First-principles data

| Formula | Case | Method | Remark | Result |
|---|---|---|---|---|
| silicon nitride wet-etch step in which water, aided by H3PO4, cleaves the Si-N bond of the model cluster Si(NHSiH3)2(NH2)-NH2 in aqueous solution | 3 additional explicit water molecules, 1 M etchant, associative mechanism | PBE0-D3(BJ)/SMD//B3LYP-D4 | this method missed its lab check; ωB97M-V's Si-N barriers are far below those from measured etch rates | Gibbs free energy of activation ΔG‡ at 25 °C for the greatest climb from the reactants or any previously reached minimum (whether or not on the path) 70.1 kJ/mol; log10 of the reaction rate per bond in 1/s from the Eyring equation at 25 °C with 1 M etchant 0.5 |
| the aqueous cleavage of the Ge-O bond of GeCl3-OGeH3 (a cluster model of GeO2) by acid hydrolysis with H3O⁺ | 3 further explicit waters, etchant at 1 mol/L, associative path | LC-ωPBE-D3(BJ)/SMD//B3LYP-D4 | this method missed its lab check | Gibbs free energy of activation ΔG‡ at 25 °C for the greatest climb from the reactants or any previously reached minimum 71.3 kJ/mol; log10 of the reaction rate per bond in 1/s from the Eyring equation at 25 °C with 1 M etchant 0.3 |